## InGa2As3 (Pmm2), Fe_{Ga} defect (site 1 of 3), 1 in 8
DFT (r2SCAN) results
remark: doubtful: the moment doesn't fit the electron count, so bands are partly filled on this k-mesh
total magnetization of the cell: 4.889 Bohr magnetons
largest single-site spin moment (m_max): 3.606 Bohr magnetons